DFT results

cubic TaRuCoZn(110) (F-43m), 12.7 Å film by HSE06 hybrid DFT -> work function Φ 4.50 eV
La4GeSb, (001) film, about 9 Å thick (on the ordered crystal's own axes), with Bi for the outermost Sb by r2SCAN meta-GGA -> work function Φ 3.52 eV
HfNb2Ge, film, in (001) orientation,, about 8 Å thick (on the ordered crystal's own axes) by DFT (PBEsol) -> work function Φ 4.26 eV
Au5Al, film, in (10-10) orientation,, about 13 Å thick ({11-20} on the underlying hexagonal axes), with Hg for the outermost Au by HSE06 hybrid DFT -> work function Φ 4.45 eV
TiVAl2 (P4/mmm), (110) surface, 3.8 Å film by TM -> work function Φ 4.12 eV
orthorhombic RuGa2(001) (Fddd), 13.0 Å film by r²SCAN+D3(BJ)-ATM -> work function Φ 4.41 eV
trigonal Fe5Si(11-20) (P-3m1), 5.9 Å film by r2SCAN meta-GGA -> work function Φ 4.80 eV
orthorhombic WP2(100) (Cmc2_1), 9.5 Å film by HISS -> work function Φ 4.95 eV
Ag6Al, film, in (101) orientation,, about 9 Å thick ({771} on the underlying cubic axes) by r2SCAN meta-GGA -> work function Φ 4.18 eV
Sc2IrCoGa4 (Amm2), (010) surface, 10.2 Å film by r2SCAN meta-GGA -> work function Φ 4.41 eV
tetragonal CaNbRh2(110) (P4/mmm), 6.7 Å film by rev-vdW-DF2 -> work function Φ 3.82 eV
rhombohedral Mg2YCu2Ge2(11-20) (R-3m), 10.5 Å film by DFT (PBEsol) -> work function Φ 4.02 eV
ScPdAuZn (F-43m), (110) surface, 6.8 Å film by DFT-LDA -> work function Φ 3.91 eV
rhombohedral Rh3Cu(10-10) (R-3m), 7.7 Å film by HSE06 hybrid DFT -> work function Φ 4.73 eV
MoReS4 (Pmmn), sheet, 2 layers by rev-vdW-DF2 -> work function Φ 4.66 eV
tetragonal Ti5AlPb2(101) (I4/mcm), 11.6 Å film by HSE12s -> work function Φ 3.85 eV
rhombohedral Y4PdAg2Ga(10-10) (R-3m), 7.2 Å film by r2SCAN meta-GGA -> work function Φ 3.13 eV
trigonal In2GaP2As(11-20) (P-3m1), 9.5 Å film by r2SCAN meta-GGA -> work function Φ 5.02 eV
RuCoCuAl (F-43m), (110) surface, 8.2 Å film by HSE06 hybrid DFT (remark: doubtful) -> work function Φ 4.39 eV
monoclinic Ti2NbPd8(100) (C2/m), 13.2 Å film by r²SCAN+rVV10 -> work function Φ 3.79 eV
V2GaC MAX phase(10-10), 5.0 Å film by r2SCAN meta-GGA -> work function Φ 4.49 eV
rhombohedral Y4Ag2ZnAl(10-10) (R-3m), 7.3 Å film by DFT (PBEsol) -> work function Φ 3.33 eV
tetragonal TiVGe(001) (I4/mmm), 13.8 Å film by r2SCAN meta-GGA -> work function Φ 3.46 eV
Ca2Pd2In3, film, in (110) orientation,, about 8 Å thick (on the ordered crystal's own axes), with Sr for the outermost Ca by r2SCAN meta-GGA -> work function Φ 2.68 eV
orthorhombic Ti2ZnN(001) (Cmcm), 6.2 Å film by rVV10 -> work function Φ 4.05 eV
MoVS4, free-standing 2D crystal by r²SCAN+SOC -> work function Φ 6.13 eV
CoO (P63mc), (10-10) surface, 4.7 Å film by DFT (PBEsol) (remark: not the ground state) -> work function Φ 5.38 eV; vs lab value: CoO (Fm-3m): work function = 4.6 eV (photoemission spectroscopy)
rhombohedral Ta2VC2(11-20) (R-3m), 9.2 Å film by HISS+SOC -> work function Φ 3.48 eV
tetragonal LaPb(001) (I4_1/amd), 11.0 Å film by r2SCAN meta-GGA -> work function Φ 2.90 eV
monoclinic Au3InAl(010) (P2_1/m), 4.3 Å film by DFT (PBEsol) -> work function Φ 4.52 eV
rhombohedral Co4Cu(10-11) (R-3m), 4.2 Å film by r2SCAN meta-GGA -> work function Φ 4.49 eV
YFeSi (P4/nmm), (100) surface, 8.0 Å film by BEEF-vdW -> work function Φ 3.79 eV